Simulation summary

Ga4YMg2 in C2/c, No. 15, (001) facet, 8.7 Å thick film by r²SCAN => density of states within about 0.2 eV of the Fermi level 0.488 states/eV per atom